- crystalline HfTaC₂ on hafnium oxide, with 2 interfacial O atoms per nm²: r2SCAN (remark: a learned potential made the glass) Φm,vac (separated metal slab) 5.520 eV, work of separation with slabs frozen at the interface geometry 3.979 J/m2
- crystalline Au3Mo on amorphous HfO2 with 2 O/nm² between them: r2SCAN (remark: a learned potential made the glass) Φm,vac (separated metal slab) 5.358 eV, work of separation with slabs frozen at the interface geometry 2.006 J/m2
- crystalline Ti₃AlN₄ on alumina, with 2 interfacial O atoms per nm²: r2SCAN (remark: a learned potential made the glass) Φm,vac (separated metal slab) 4.584 eV, work of separation with slabs frozen at the interface geometry 3.143 J/m2
- crystalline CuW on zirconia, with 2 interfacial O atoms per nm²: r2SCAN (remark: a learned potential made the glass) Φm,vac (separated metal slab) 4.813 eV, work of separation with slabs frozen at the interface geometry 2.925 J/m2